Calculated properties

RuSeF in P3m1, on the lattice of RuSF by DFT-LDA → magnetic moment 0.3 μB/atom
Mn2AlB2 MAB phase by PBEsol+SOC → magnetic moment 0.2 μB/atom
MnPt8 intermetallic in I4/mmm, shear strain of +4.5% between the [100] and [001] directions by r²SCAN+rVV10 → magnetic moment 0.6 μB/atom
Ag2Pd2Ni intermetallic in P2/m by r2SCAN meta-GGA → magnetic moment 0.2 μB/atom
LaCoZnGa2 intermetallic in I-4m2 by DFT (PBEsol) → magnetic moment 0.2 μB/atom
Mn2PtGe in P4/mmm by HSE06 hybrid DFT → magnetic moment 2.1 μB/atom
VCrNi10 intermetallic in C2/m by N12 → magnetic moment 0.1 μB/atom
VPbO2 (vanadium lead oxide) in R-3m by DFT-LDA → magnetic moment 0.4 μB/atom
MoTlOCl4 in C2, +1.5% biaxial strain in (100), no Poisson relaxation by optB86b-vdW+U → magnetic moment 0.1 μB/atom
Ni9GaGe2 (nickel gallium germanide) in P-3m1 by HSE06 hybrid DFT → magnetic moment 0.4 μB/atom
MnGa intermetallic in Cmcm by HSE06 hybrid DFT → magnetic moment 1.9 μB/atom
CoBi2O6 (cobalt bismuth oxide) in P-31m, +2.4% uniaxial strain parallel to [0001] by HLE17 → magnetic moment 0.3 μB/atom
Mn5Al3 intermetallic in Im-3m by DFT (PBEsol) → magnetic moment 1.0 μB/atom
MnCo3Ga2 intermetallic in P2/m by r²SCAN+rVV10 → magnetic moment 0.9 μB/atom
Sc4HfTiCo6 intermetallic in I4/mmm by r²SCAN+rVV10 (remark: doubtful) → magnetic moment 0.2 μB/atom
Cd2MnCl6 (cadmium manganese chloride) in P-31m by r²SCAN+rVV10 → magnetic moment 0.6 μB/atom
VCo2Zn in Fm-3m by TM → magnetic moment 0.3 μB/atom
Cr2Se3 (chromium selenide) in R-3c by PBEsol+SOC → magnetic moment 1.2 μB/atom
Mo2Co3Cu intermetallic in R-3m by HSEsol → magnetic moment 1.2 μB/atom
CrNi5 intermetallic in P4/mmm by PBEsol+SOC → magnetic moment 0.3 μB/atom
Hf2CrN3 (hafnium chromium nitride) in Immm, (001) biaxial strain, ε = +1.5% by BLYP+SOC → magnetic moment 0.4 μB/atom
Ruddlesden-Popper Sr2MnO4 by DFT-LDA (remark: not the ground state) → magnetic moment 0.4 μB/atom
corundum V2O3 in R-3c, -3% biaxial strain in the (10-10) plane, other dimensions held by DFT (PBEsol) → magnetic moment 0.4 μB/atom
NiCu intermetallic in R-3m by DFT-LDA → magnetic moment 0.2 μB/atom
CoRu3Pd4Si4 in I-42m by HSE12s → magnetic moment 0.4 μB/atom
BaNi4O8 (barium nickel oxide) in R-3m by DFT (PBEsol) → magnetic moment 0.2 μB/atom
anti-ThCr2Si2-type Er2BiO2 by HSE06 hybrid DFT → magnetic moment 1.2 μB/atom
CuAl2-type Fe2B, at a pressure of 8 GPa by DFT (PBEsol) → magnetic moment 1.0 μB/atom [experimental value: Fe2B (CuAl2 type, I4/mcm) at ambient pressure: saturation moment per atom = 1.27 μB]
Co2MnFe intermetallic in P4/mmm by PBEsol+SOC → magnetic moment 2.2 μB/atom
LiY2RuO6 (lithium yttrium ruthenium oxide) in P2_1/c by SOGGA (remark: not the ground state) → magnetic moment 0.3 μB/atom
CoFe4 intermetallic in C2/m by DFT (PBEsol) (remark: doubtful) → magnetic moment 0.5 μB/atom
Ti3HfCu2 intermetallic in P4/mmm by r2SCAN meta-GGA → magnetic moment 0.2 μB/atom